Calculated properties

crystal & space group & method & result \\
\hline
cubic Sr-Ru-Bi compound SrRu4Bi12 & Im-3, No. 204 & r2SCAN+rVV10 & nearest-neighbour Ru–Bi distance 2.71 Å; nearest-neighbour Sr–Bi distance 3.63 Å \\
monoclinic Ba6TeSe5 & C2/m, No. 12 & r2SCAN+rVV10 & nearest-neighbour Ba–Se distance 3.25 Å; nearest-neighbour Ba–Te distance 3.42 Å \\
monoclinic sodium scandium titanium selenide Na3ScTi2Se6 & C2/m, No. 12 & r2SCAN & nearest-neighbour Ti–Se distance 2.62 Å; nearest-neighbour Sc–Se distance 2.70 Å; nearest-neighbour Na–Se distance 2.94 Å \\
monoclinic K3YbAt6 & C2, No. 5 & r2SCAN+rVV10 & nearest-neighbour Yb–At distance 3.13 Å; nearest-neighbour K–At distance 3.49 Å \\
C8H18BrNO2SZn & P-1 & r2SCAN+rVV10 & nearest-neighbour H–C distance 1.09 Å; nearest-neighbour C–O distance 1.27 Å; nearest-neighbour N–C distance 1.34 Å; nearest-neighbour O–S distance 1.54 Å; nearest-neighbour Zn–O distance 1.97 Å; nearest-neighbour Zn–Br distance 2.41 Å \\
Pt2Ag5Au4 & P2/m & r2SCAN & nearest-neighbour Pt–Pt distance 2.65 Å; nearest-neighbour Pt–Ag distance 2.77 Å; nearest-neighbour Pt–Au distance 2.78 Å; nearest-neighbour Ag–Ag distance 2.82 Å; nearest-neighbour Au–Au distance 2.82 Å \\
monoclinic Ag5TeO5 & C2/m, No. 12 & r2SCAN & nearest-neighbour Te–O distance 1.92 Å; nearest-neighbour Ag–O distance 2.18 Å \\
rhombohedral AgIn2S3Cl & R-3m, No. 166 & r2SCAN & nearest-neighbour Ag–S distance 2.48 Å; nearest-neighbour In–S distance 2.58 Å; nearest-neighbour In–Cl distance 2.78 Å \\
Tl3RhO6 & R-3 & r2SCAN & nearest-neighbour Rh–O distance 2.00 Å; nearest-neighbour Tl–O distance 2.25 Å \\
BaTaN2 & Cmce & r2SCAN & nearest-neighbour Ta–N distance 1.95 Å; nearest-neighbour Ba–N distance 2.71 Å \\
triclinic strontium lead chromium fluoride SrPb2CrF8 & P-1, No. 2 & r2SCAN+U & nearest-neighbour Cr–F distance 1.97 Å; nearest-neighbour Pb–F distance 2.39 Å; nearest-neighbour Sr–F distance 2.47 Å \\
C9H8MnO6 & P21 & r2SCAN+rVV10 & nearest-neighbour H–O distance 0.98 Å; nearest-neighbour H–C distance 1.08 Å; nearest-neighbour C–O distance 1.25 Å; nearest-neighbour C–C distance 1.38 Å; nearest-neighbour Mn–O distance 2.05 Å \\
hexagonal Ac-Ni-Ir compound AcNi2Ir3 & P6/mmm, No. 191 & r2SCAN & nearest-neighbour Ni–Ir distance 2.54 Å; nearest-neighbour Ac–Ni distance 3.09 Å \\
VFeAlC & P-3m1 & r2SCAN & nearest-neighbour Fe–C distance 1.94 Å; nearest-neighbour V–C distance 2.00 Å; nearest-neighbour Fe–Al distance 2.63 Å \\
monoclinic C12H6CdF2N2O4 & C2/c, No. 15 & r2SCAN+rVV10 & nearest-neighbour C–H distance 1.08 Å; nearest-neighbour C–O distance 1.25 Å; nearest-neighbour C–F distance 1.34 Å; nearest-neighbour C–N distance 1.34 Å; nearest-neighbour C–C distance 1.38 Å; nearest-neighbour Cd–O distance 2.27 Å \\
Cs3Sc2ZrTe6 & C2/m & r2SCAN+rVV10 & nearest-neighbour Zr–Te distance 2.95 Å; nearest-neighbour Sc–Te distance 2.96 Å; nearest-neighbour Cs–Te distance 3.72 Å \\
tetragonal erbium nickel germanide ErNi2Ge2 & I4/mmm, No. 139 & r2SCAN & nearest-neighbour Ni–Ge distance 2.33 Å; nearest-neighbour Er–Ge distance 3.10 Å \\
orthorhombic rubidium magnesium zinc fluoride RbMgZnF6 & Imma, No. 74 & r2SCAN & nearest-neighbour Zn–F distance 1.90 Å; nearest-neighbour Mg–F distance 1.93 Å; nearest-neighbour Rb–F distance 2.96 Å \\
orthorhombic rhodium iron silicide Rh2FeSi & Cmcm, No. 63 & r2SCAN & nearest-neighbour Rh–Si distance 2.38 Å; nearest-neighbour Rh–Fe distance 2.64 Å \\
orthorhombic arsenic(V) chloride & Pmmn, No. 59 & r2SCAN+rVV10 & nearest-neighbour As–Cl distance 2.15 Å \\
orthorhombic lanthanum scandium telluride LaScTe3 & Pnma, No. 62 & r2SCAN+rVV10 & nearest-neighbour Sc–Te distance 2.87 Å; nearest-neighbour La–Te distance 3.18 Å \\
C12H14N2O6S & C2/c & r2SCAN+rVV10 & nearest-neighbour C–H distance 1.08 Å; nearest-neighbour C–O distance 1.21 Å; nearest-neighbour C–C distance 1.39 Å; nearest-neighbour C–N distance 1.40 Å; nearest-neighbour O–S distance 1.42 Å \\
Zr5Rh & Cmmm & r2SCAN & nearest-neighbour Zr–Rh distance 2.74 Å; nearest-neighbour Zr–Zr distance 3.06 Å \\
monoclinic thallium iron bromide TlFe2Br6 & C2, No. 5 & r2SCAN+U+rVV10 & nearest-neighbour Fe–Br distance 2.32 Å; nearest-neighbour Tl–Br distance 3.15 Å \\